Calculated properties

fluorinated alpha-Al₂O₃(0001) with 15.3 × 10¹⁴ bridging F atoms/cm², surface Al atom (bonded to 3 O and 2 F; 1.2 Å below the adsorbate-free surface's top heavy atom) beside reacted SiH2 (turned into FH2Si (with F from the slab, on Al)), surface coverage 0.73 nm⁻² / r2SCAN ΔSCF on r2SCAN+rVV10 geometries (remark: its lab check passed, but had no case like this; its calibration, in a metal, may not carry over; other products may be lower) / Al 2p3/2 binding energy (referenced to the vacuum level of the adsorbate-free surface, calibrated to one measured line): 81.68 eV
clean Al(111), surface Al atom (bonded to 6 Al, and to Cl of the adsorbate; 0.4 Å above the adsorbate-free surface's top heavy atom) beside reacted SiCl4 (split into Cl3Si (on Al) and Cl (on Al)), surface coverage 0.91 nm⁻² / PBEsol ΔSCF on r2SCAN+rVV10 geometries (remark: its lab check passed, but had no case like this; other products may be lower) / Al 2p3/2 BE (vs. EF, one-point calibration to experiment): 73.02 eV / Al 2p3/2 chemical shift referenced to the substrate's own Al 2p3/2 line: 0.38 eV